First-principles data

wurtzite AlN (P63mc), Zn on Al's site, charge 0, spin 1/2, about C3v symmetry, nucleus: N with 3 Al at 1.90 Å and 1 Zn at 2.23 Å, with the most spin by PBEsol on HSE06 geometries → a$_{iso}$(¹⁴N) 11.6 MHz, nitrogen-14 anisotropic hyperfine parameter (A∥ − a)/2 19.9 MHz, ¹⁴N quadrupole coupling constant e²qQ/h 3.78 MHz, Voronoi atomic spin population ρ 0.419 electrons